Computed values

formula & symmetry & method & atomic volume [Å³/atom] \\
\hline
La$_{6}$Cu$_{7}$ScO$_{14}$ & R-3 & r²SCANh & 17.2 \\